We ran PBEsol on Zn2Ge2P3Sb (C2) (constrained to the Zn2Ge2P3As lattice) (remark: doubtful) and found that its ε_∞ (isotropic average) is 14.29 and its long-wavelength index of refraction (isotropic average) is 3.781. When TaY3Se7 (Cmcm) is calculated with r2SCAN+D3(BJ) (remark: doubtful), the ε_∞ (isotropic average) is 11.19 and the long-wavelength index of refraction (isotropic average) is 3.345. We ran HLE16 on Li4Se3S (P3m1) (remark: doubtful) and found that its ε_∞ (isotropic average) is 5.153 and its long-wavelength index of refraction (isotropic average) is 2.270. When PbLi2SSe2 (Cmc2_1) is calculated with PBEsol (remark: doubtful), the ε_∞ (isotropic average) is 7.450 and the long-wavelength index of refraction (isotropic average) is 2.729. We ran PBEsol on AuKRbAs (P2_1/m) (remark: doubtful) and found that its ε_∞ (isotropic average) is 7.307 and its long-wavelength index of refraction (isotropic average) is 2.703. We ran r2SCAN+D3(BJ)-ATM on Mg2GeO4 (magnesium orthogermanate) (P-3m1) and found that its ε_∞ (isotropic average) is 2.974, its long-wavelength index of refraction (isotropic average) is 1.725 and its linear birefringence (e-ray index minus o-ray index) is 0.063. As measured, Mg2GeO4 (spinel, Fd-3m) has a refractive index of 1.768 (at 589 nm). We ran PBEsol on ScZnRhO4 (Imma) (-0.75% biaxial strain in the (100) plane) (remark: doubtful) and found that its ε_∞ (isotropic average) is 6.173 and its long-wavelength index of refraction (isotropic average) is 2.485. We ran r2SCAN on Ga2AlP3 (Cmc21) and found that its ε_∞ (isotropic average) is 8.580 and its long-wavelength index of refraction (isotropic average) is 2.929.